PBEsol on HSE06 geometries gives indium-site technetium in bixbyite indium oxide (net charge +3, electron spin 1/2, host In site with 6 bonds to O averaging 2.19 Å, symmetry close to C2) a total indium spin population of 0.04 electrons, a total oxygen spin population of 0.28 electrons and a total technetium spin population of 0.68 electrons.
r2SCAN on HSE06 geometries predicts that an indium-on-phosphorus antisite defect in cubic indium phosphide (space group F-43m, no. 216) (+2 charge state, spin-1, near-C_3v symmetry) (remark: the ground state is unsure) has a total indium spin population of 1.27 electrons and a total phosphorus spin population of 0.73 electrons.